At the DFT (r2SCAN) level, TiZn2 in Fd-3m shows a near-Fermi-level density of states (DOS, window half-width ≈ 0.2 eV) of 0.425 states/eV per atom, a spin polarization near the Fermi level of 20.21 %, a shear modulus (VRH average) of 79.10 GPa, a modulus of elasticity (Hill average) of 194.2 GPa, an elastic stiffness constant C11 of 219.9 GPa and an elastic stiffness constant C12 of 68.26 GPa.
At the DFT (PBEsol) level, a sheet of MoVS4 (+1.6% uniaxial strain in its plane, at right angles to a shortest lattice vector, other dimensions held) shows a near-Fermi-level density of states (DOS, window half-width ≈ 0.2 eV) of 0.518 states/eV per atom, a strain energy of 2.456 meV/atom and a uniaxial stress (tension positive) of 1.785 N/m.
According to revPBE, AuNi in R-3m, no. 166 ((0001) plane strained biaxially by -3%) has a near-Fermi-level density of states (DOS, window half-width ≈ 0.2 eV) of 1.194 states/eV per atom, a Fermi velocity averaged over the Fermi surface of 3.064 10⁵ m/s, a spin polarization near the Fermi level of -65.92 % and a maximum spin magnetic moment on a single atom of 0.456 Bohr magnetons.
According to PW91, BaPdZnAs2 in C2/m has a near-Fermi-level density of states (DOS, window half-width ≈ 0.2 eV) of 0.458 states/eV per atom.
At the DFT (PBE) level, HfSi in Cmmm shows a near-Fermi-level density of states (DOS, window half-width ≈ 0.2 eV) of 0.488 states/eV per atom.
According to DFT (r2SCAN), TaNbC2 in P-6m2 (at 20 GPa) has a near-Fermi-level density of states (DOS, window half-width ≈ 0.2 eV) of 0.395 states/eV per atom and a Fermi velocity averaged over the Fermi surface of 6.591 10⁵ m/s.
According to AM05, NbP in P-6m2, no. 187 has a near-Fermi-level density of states (DOS, window half-width ≈ 0.2 eV) of 0.245 states/eV per atom and a Fermi velocity averaged over the Fermi surface of 3.156 10⁵ m/s.
According to DFT-LDA, Te4TiW in Cm, no. 8 has a near-Fermi-level density of states (DOS, window half-width ≈ 0.2 eV) of 0.662 states/eV per atom.
At the DFT (PBEsol) level, Si5W3Zr in Cm, no. 8 shows a near-Fermi-level density of states (DOS, window half-width ≈ 0.2 eV) of 0.395 states/eV per atom.
According to DFT (PBEsol), ordered WSi1.5Ge0.5 in Amm2, no. 38 (under biaxial strain of +2.4% in the (001) plane, other dimensions fixed) has a near-Fermi-level density of states (DOS, window half-width ≈ 0.2 eV) of 0.122 states/eV per atom, a strain energy of 25.16 meV/atom and an average in-plane stress (σxx + σyy)/2 (tensile > 0) of 11.58 GPa.
At the DFT (PBEsol) level, B3C3Ce in R3m, no. 160 ((0001) plane strained biaxially by +3%) (remark: doubtful) shows a near-Fermi-level density of states (DOS, window half-width ≈ 0.2 eV) of 0.591 states/eV per atom and a spin polarization near the Fermi level of 37.64 %.
According to DFT (PBEsol), ZnZrO2Se in P4/mmm (on the lattice of CdZrO2Se) has a near-Fermi-level density of states (DOS, window half-width ≈ 0.2 eV) of 0.283 states/eV per atom.
According to vdW-DF-C09, In3Pd2 in C2/m, no. 12 (pressure: 0.5 GPa) has a near-Fermi-level density of states (DOS, window half-width ≈ 0.2 eV) of 0.406 states/eV per atom.
According to DFT (PBE), InNi2Sb in Immm, no. 71 has a near-Fermi-level density of states (DOS, window half-width ≈ 0.2 eV) of 0.555 states/eV per atom and a Fermi velocity averaged over the Fermi surface of 4.817 10⁵ m/s.
At the DFT (PBEsol) level, Al3Hf4 in P6/mmm, no. 191 shows a near-Fermi-level density of states (DOS, window half-width ≈ 0.2 eV) of 0.429 states/eV per atom.
According to DFT (PBE), C3Nb2Ta in R32, no. 155 (uniaxial strain ε = +3% along [0001]) has a near-Fermi-level density of states (DOS, window half-width ≈ 0.2 eV) of 0.821 states/eV per atom.